First-principles data

Cu2CrSe4 (P-42m, tetragonal), atomically thin sheet, 2 layers; DFT-LDA; electron affinity: 5.0 eV
SrCuInSe3 (P21/m), (010) surface, 8.1 Å film; HISS+SOC; electron affinity: 3.4 eV